Calculated properties

Q: What does r2SCAN give for La5InSi2 [I4/mcm]?
A: The field gradient Vzz (In) is 2.48 ×10²¹ V/m², the field gradient's asymmetry (In) is 0.00, the quadrupole coupling size (In) is 46.4 MHz and the highest NQR line (In) is 7.73 MHz.

Task: estimate the r2SCAN + SOC result for Ba2Cd2As3 [C2/m] (remark: The undoped crystal's own electrons and holes change the coefficient by 10 μV/K or more up to 10¹⁹ per cm³ at 600 K and up to 10¹⁹ at 900 K, and the second set's often at heavier doping and lower temperature too. Those values hang on the gap, and on giving electrons and holes the same relaxation time. r2SCAN usually makes a gap too narrow. HSE06 gives these bands a gap of 0.65 eV).
Answer: undoped Seebeck coefficient with scattering by density of states (300 K) -424 μV/K and undoped Seebeck coefficient with scattering by density of states (600 K) -152 μV/K

Q: What does r2SCAN give for MnFeCoGe [F-43m]?
A: The universal anisotropy index is 2.3.

Task: estimate the DD-RSH-CAM result for a chromium-for-copper substitution (CrCu) in CaYCuTeSe2 [Cmcm].
Answer: transition level above valence band (+1/0) 0.65 eV and transition level below conduction band (+1/0) 1.09 eV

Task: estimate the r2SCAN+rVV10 result for YAuSnSeS2 [Cmcm].
Answer: field gradient Vzz (Au) -42.1 ×10²¹ V/m², field gradient's asymmetry (Au) 0.10, quadrupole coupling size (Au) 557 MHz and highest NQR line (Au) 279 MHz

Q: What does r2SCAN+U give for Mn3SiS2F6 [C2]?
A: The distance to the next valence band of its spin is 0.01 eV.

Task: estimate the r2SCAN result for La2IrPdCu [P4/nmm].
Answer: field gradient Vzz (Ir) 9.59 ×10²¹ V/m², field gradient's asymmetry (Ir) 0.00, quadrupole coupling size (Ir) 189 MHz and highest NQR line (Ir) 94.6 MHz

Task: estimate the r2SCAN result for Pt5AuZn6 [Cmmm].
Answer: field gradient Vzz (Au) 22.0 ×10²¹ V/m², field gradient's asymmetry (Au) 0.09, quadrupole coupling size (Au) 292 MHz and highest NQR line (Au) 146 MHz

Task: estimate the r2SCAN + SOC result for La2MnFeO6 [C2/m].
Answer: orbital moments (spins along [102], Mn) -0.017 μB, orbital moments (spins along [102], Fe) 0.021 μB, orbital moments (spins along b, Mn) -0.001 μB and orbital moments (spins along b, Fe) 0.020 μB

Q: What does r2SCAN + SOC give for p-type transport in alpha-Mg2V2O7 [P21/c] (remark: The holes are so heavy that they may hop rather than move in bands, which the calculation assumes)?
A: The highest power factor over relaxation time (300 K) is 7.9 ×10¹⁰ W/(m K² s), the highest power factor over relaxation time (600 K) is 9.8 ×10¹⁰ W/(m K² s) and the highest power factor over relaxation time (900 K) is 10 ×10¹⁰ W/(m K² s).

Q: What does GW (G0W0@HSE06) give for AgAuS2 [C2/m]?
A: The calculated band gap is 0.36 eV.

Q: What does r2SCAN with HSE06 band edges give for a vanadium-for-antimony substitution in double perovskite Sr2SmSbO6 (in the growth that favours it most) (remark: further charges may be stable)?
A: The formation energy with Fermi level in mid gap is 1.53 eV.

Q: What does r2SCAN give for ordered Mg0.5Hg0.5S [P3m1]?
A: The field gradient Vzz (Hg) is -1.65 ×10²¹ V/m² and the field gradient's asymmetry (Hg) is 0.00.

Task: estimate the r2SCAN result for NaZn(CO3)(OH) [Pc] (at 300 K).
Answer: four phonon percent of heat carrying phonons scattering 12 and tunnelling percent of conductivity 18

Q: What does r2SCAN give for KZn2(BO3)Br2 [R32] (at 300 K)?
A: The four phonon percent of heat carrying phonons scattering is 20 and the tunnelling percent of conductivity is 11.

Q: What does r2SCAN + SOC give for YCo2In5 [Immm]?
A: The orbital moments (spins along a, Y) is -0.009 μB, the orbital moments (spins along b, Y) is -0.012 μB and the orbital moments (spins along b, Co) is 0.092 μB.